Computed values

At the DFT (LDA) level, the titanium molybdenum cobalt germanide Ti3MoCo2Ge3 in Amm2 (remark: doubtful: it includes the strain energy of another functional's geometry) shows a formation energy from the elements of -0.63 eV atom⁻¹.
According to hybrid DFT (HSE06), a neutral platinum monovacancy in calcium platinum silicide CaPt4Si2 in P42/mnm (28 atoms per supercell) has a density of electronic states g(E) within roughly 0.4 eV on either side of the Fermi level of 0.294 states/eV per atom.
At the DFT (r2SCAN) level, N substituting for O (site 1 of 2) in ScGe2TaO8 in I-4m2 (1 in 32) shows a ΔE_sub of 4.90 eV.
At the AM05 level, a neutral tin monovacancy (next to 4 Ge) in Sn4Ge3Si3 in Cm (30 atoms per supercell) shows a computed energy separation between the highest filled and lowest empty states of 0.000 eV.
According to HISS, SiGe3S4 in Cm has a computed E_g of 0.92 eV.
At the hybrid DFT (HSE06) level, the barium strontium calcium oxide Ba4SrCaO6 in C2/m (remark: doubtful: it includes the strain energy of another functional's geometry) shows a mixing enthalpy with respect to Immm Ba2SrO3 and Immm Ba2CaO3 of 2.503 meV/atom.
According to MACE-MPA-0 (machine-learned potential), the calcium lead tin telluride CaPb2SnTe4 in P2/m has a Hill-averaged shear modulus G_H of 21.01 GPa, a VRH-averaged elastic modulus E of 53.04 GPa, a Poisson's ratio ν_H in the Hill approximation of 0.263, a polycrystalline longitudinal sound velocity of 3.160 km/s, a transverse wave speed c_T in a polycrystalline solid of 1.793 km/s and a Debye temperature Θ_D from the average sound velocity of 182.5 K.
At the MS0 level, the (100) surface plane of magnesium tin selenide Mg3SnSe4 in I-42m (9.2-Å-thick slab) (remark: doubtful: it includes the strain energy of another functional's geometry) shows a surface energy of 0.86 J m-2.